First-principles data

r²SCAN gives hexagonal Ba3 Ga1 N3 [No. 176] a ΔEf of -0.70 eV/atom. r²SCAN predicts that tetragonal Nb1 Ru6 Si4 W1 [No. 139] (at 2 GPa) has a DOS near EF (about ±0.4 eV) of 0.458 states/eV per atom. GGA-PBEsol gives rhombohedral Fe2 Mn1 Pt1 [No. 166] (remark: not the ground state; without LO-TO splitting) an ω_max(Γ) of 298 cm-1. GGA-PBEsol predicts that rhombohedral As1 Ca1 S1 Y1 [No. 160] has a me* of 0.27 m₀. GGA-PBEsol predicts that trigonal F6 In1 Na1 Zr1 [No. 149] has a lowest zone-center optical phonon frequency (negative if imaginary) of 50.94 cm-1, a mean high-frequency relative permittivity of 2.439, an isotropically averaged refractive index n(λ → ∞) of 1.562 and a birefringence Δn (ne − no) of 0.017. TASK gives orthorhombic Cl2 O4 Sr1 [No. 68] a theoretical Eg^dir of 3.893 eV. MS2 gives tetragonal Mg5 Ti3 [No. 139] a volume per atom of 19.5 Å3/atom. HSE gives monoclinic Al1 O3 Sc1 [No. 11] (under biaxial strain of -3% in the (100) plane) a theoretical bandgap of 6.68 eV. vdW-DF-cx gives triclinic Hf1 Pt1 S5 Se1 Sn1 [No. 1] (remark: doubtful: it includes the strain energy of another functional's geometry) an enthalpy of mixing ΔH_mix from the P312 end members HfSnPtS₆ and HfSnPtSe₆ of -3.451 meV atom⁻¹. HSE gives trigonal Ga3 Pt2 [No. 164] a lowest zone-center optical phonon frequency (negative if imaginary) of 84.21 cm-1. rVV10 predicts that trigonal Hf1 O8 W2 [No. 164] (under biaxial strain of -0.8% in the (0001) plane) (remark: doubtful: it relaxed to a cell whose proportions differ from the given one's by over 8%) has a volume per atom of 16.2 Å3/atom. r2SCAN+rVV10 predicts that CrPdNi4 [F-43m] (remark: not the ground state) has a DOS near EF (about ±0.2 eV) of 1.707 states/eV per atom, a spin polarisation of the electronic states near the Fermi level of -4.25 % and a maximum local spin moment of 3.448 μB.